Simulation summary

r²SCAN run on trigonal Nb3V8Mo (space group P3m1) finished: interband ε2 (0.5 eV) = 66, interband ε2 (0.75 eV) = 52, interband ε2 (1 eV) = 54, interband ε2 (1.25 eV) = 47, interband ε2 (1.5 eV) = 47, interband ε2 (2 eV) = 39
r²SCAN run on tetragonal LaAu2InGa (space group P4/nmm) finished: interband ε2 (0.5 eV) = 64, interband ε2 (0.75 eV) = 43, interband ε2 (1 eV) = 33, interband ε2 (1.25 eV) = 23, interband ε2 (1.5 eV) = 21, interband ε2 (2 eV) = 18
r²SCAN run on trigonal BaAgAu2Zn2 (space group P-3m1) finished: interband ε2 (3 eV) = 7.7, interband ε2 (5 eV) = 4.4
r²SCAN run on Fe3Sn2Ge (space group P6/mmm) finished: interband ε2 (0.5 eV) = 88, interband ε2 (0.75 eV) = 54, interband ε2 (1 eV) = 39, interband ε2 (1.25 eV) = 27, interband ε2 (1.5 eV) = 18, interband ε2 (2 eV) = 16
r²SCAN run on tetragonal YPdB4 (space group I4/mmm) finished: interband ε2 (3 eV) = 9.9, interband ε2 (5 eV) = 7.0
r²SCAN run on ZrSb2 (space group I4/mcm) finished: interband ε2 (0.5 eV) = 26, interband ε2 (0.75 eV) = 16, interband ε2 (1 eV) = 14, interband ε2 (1.25 eV) = 18, interband ε2 (1.5 eV) = 27, interband ε2 (2 eV) = 23
r²SCAN run on rhombohedral YSc2MgPt4 (space group R-3m) finished: interband ε2 (0.5 eV) = 93, interband ε2 (0.75 eV) = 53, interband ε2 (1 eV) = 41, interband ε2 (1.25 eV) = 22, interband ε2 (1.5 eV) = 16, interband ε2 (2 eV) = 11
r²SCAN run on RhCu2 (space group P-3m1) finished: interband ε2 (3 eV) = 11, interband ε2 (5 eV) = 5.3
r²SCAN run on Y3Ru2Si4 (space group C2/m) finished: interband ε2 (3 eV) = 12, interband ε2 (5 eV) = 8.7
r²SCAN run on orthorhombic ErCuP2 (space group Pnma) finished: interband ε2 (0.5 eV) = 11, interband ε2 (0.75 eV) = 9.9, interband ε2 (1 eV) = 13, interband ε2 (1.25 eV) = 13, interband ε2 (1.5 eV) = 15, interband ε2 (2 eV) = 13
r²SCAN run on orthorhombic DyNiIn2 (space group Cmcm) finished: interband ε2 (0.5 eV) = 44, interband ε2 (0.75 eV) = 26, interband ε2 (1 eV) = 31, interband ε2 (1.25 eV) = 25, interband ε2 (1.5 eV) = 30, interband ε2 (2 eV) = 19
r²SCAN run on ThMn2Ge2 (space group I4/mmm) finished: interband ε2 (3 eV) = 14, interband ε2 (5 eV) = 11
r²SCAN run on tetragonal CaHfPd6 (space group P4/mmm) finished: interband ε2 (3 eV) = 16, interband ε2 (5 eV) = 8.1
r²SCAN run on Zr3Nb2Ga3 (space group P63/mcm) finished: interband ε2 (3 eV) = 14, interband ε2 (5 eV) = 9.5
r²SCAN run on tetragonal Sc2CuAu3 (space group P4mm) finished: interband ε2 (3 eV) = 9.8, interband ε2 (5 eV) = 9.4
r²SCAN run on orthorhombic Ba3Zn3Si2 (space group Cmcm) finished: interband ε2 (3 eV) = 10, interband ε2 (5 eV) = 6.3
r²SCAN run on orthorhombic Sr3PdAu2 (space group Cmmm) finished: interband ε2 (3 eV) = 5.9, interband ε2 (5 eV) = 4.1
r²SCAN run on orthorhombic Li3TcH6 (space group Pnnm) finished: interband ε2 (0.5 eV) = 17, interband ε2 (0.75 eV) = 14, interband ε2 (1 eV) = 8.0, interband ε2 (1.25 eV) = 5.1, interband ε2 (1.5 eV) = 3.5, interband ε2 (2 eV) = 2.1
r²SCAN run on hexagonal CePd2Ga3 (space group P6/mmm) finished: interband ε2 (0.5 eV) = 67, interband ε2 (0.75 eV) = 31, interband ε2 (1 eV) = 27, interband ε2 (1.25 eV) = 24, interband ε2 (1.5 eV) = 21, interband ε2 (2 eV) = 13
r²SCAN run on orthorhombic RhPd3Sb2 (space group Ibam) finished: interband ε2 (0.5 eV) = 31, interband ε2 (0.75 eV) = 21, interband ε2 (1 eV) = 34, interband ε2 (1.25 eV) = 54, interband ε2 (1.5 eV) = 29, interband ε2 (2 eV) = 18
r²SCAN run on Ti3C2 (space group Fddd) finished: interband ε2 (3 eV) = 13, interband ε2 (5 eV) = 9.3
r²SCAN run on hexagonal CaPd2Al3 (space group P6/mmm) finished: interband ε2 (0.5 eV) = 105, interband ε2 (0.75 eV) = 67, interband ε2 (1 eV) = 38, interband ε2 (1.25 eV) = 27, interband ε2 (1.5 eV) = 21, interband ε2 (2 eV) = 9.5
r²SCAN run on hexagonal LaCo3Cu2 (space group P6/mmm) finished: interband ε2 (0.5 eV) = 44, interband ε2 (0.75 eV) = 33, interband ε2 (1 eV) = 32, interband ε2 (1.25 eV) = 33, interband ε2 (1.5 eV) = 27, interband ε2 (2 eV) = 29
r²SCAN run on Heusler Co2HfSn finished: interband ε2 (3 eV) = 18, interband ε2 (5 eV) = 13